Calculated properties

Crystal  Space group  Case  Functional  Result
Na2AuP  Cmcm  +0.5% strain applied along the [001] axis  PBE  strain energy 0.010 meV per atom; uniaxial stress (tension positive) 0.127 GPa
Nb4VN5  P-6m2  +1% equibiaxial strain in (0001)  PET-OMat-S (machine-learned potential)  strain energy 4.405 meV per atom; mean biaxial stress (tension positive) 6.522 GPa
BaFe2PAs  I4mm  +3% equibiaxial strain in (110)  PET-MAD-S 1.6 (machine-learned potential)  strain energy 17.25 meV per atom; mean biaxial stress (tension positive) 4.849 GPa
ScAl3O6  R3  +3.6% uniaxial deformation along [0001], cell otherwise fixed  rigid-ion Morse (force field)  strain energy 14.62 meV per atom; uniaxial stress (tension positive) 13.80 GPa
Zr2GeSiO8  P3  -0.75% uniaxial strain along [11-20]  CHGNet 0.3.0+D3(BJ) (machine-learned potential)  strain energy 0.142 meV per atom; uniaxial stress (tension positive) -0.242 GPa
WMo2  P-3m1  +1% equibiaxial strain in (0001)  PET-MAD-S 1.6 (machine-learned potential)  strain energy 3.694 meV per atom; mean biaxial stress (tension positive) 3.720 GPa
ZnFe2HfO6  R3  +0.75% shear strain between [0001] and [11-20]  PET-OMat-S (machine-learned potential)  strain energy 0.111 meV per atom; tangential stress 0.434 GPa
Na2H3CO4F  P2_1/m  -1% equibiaxial strain in (010)  SevenNet-0 (machine-learned potential)  strain energy 0.624 meV per atom; mean biaxial stress (tension positive) -0.991 GPa
NaLiMn4S8  F-43m  (110) biaxial strain, ε∥ = +1%, ε⊥ = 0  PET-OMat-S (machine-learned potential)  strain energy 0.803 meV per atom; mean biaxial stress (tension positive) 0.728 GPa
β-FeB  Pnma  +2% biaxial strain in the (001) plane  MACE-MPA-0 (machine-learned potential)  strain energy 8.553 meV per atom; mean biaxial stress (tension positive) 8.363 GPa
orthorhombic MgGeN2  Pna2_1  +0.75% strain applied along the [001] axis  PBEsol  strain energy 0.448 meV per atom; uniaxial stress (tension positive) 1.757 GPa
Ti4CdSnC2  P-6m2  +2.4% biaxial strain in the (0001) plane  PET-OMAD-S (machine-learned potential)  strain energy 13.56 meV per atom; mean biaxial stress (tension positive) 6.115 GPa
Fe3Ni2  Fmmm  +1% equibiaxial strain in (001)  EAM (force field)  strain energy 2.494 meV per atom; mean biaxial stress (tension positive) 3.480 GPa
PbSn2O3  P4/nmm  +1.5% strain applied along the [001] axis  LDA  strain energy 0.377 meV per atom; uniaxial stress (tension positive) 0.453 GPa
Mg2SnGeO6  R3  sheared by +2.25% between the [1-100] and [0001] axes  LDA  strain energy 1.363 meV per atom; tangential stress 1.880 GPa
SnSi7  Amm2  -1% equibiaxial strain in (001)  CHGNet 0.3.0 (machine-learned potential)  strain energy 0.802 meV per atom; mean biaxial stress (tension positive) -0.581 GPa